DFT results

r2SCAN+rVV10 predicts that the clean Cu(111) surface after uptake of 27.3 H atoms/nm² (cell area 0.66 nm²) (remark: a rebuilt layer, which a real surface needn't reach; from a provisional projection) has a mean H-Cu ICOHP for added H bonded to 3 Cu of -1.35 eV and an ICOBI-derived mean bond order of H–Cu bonds formed by added H having 3 Cu in the first coordination shell of 0.17.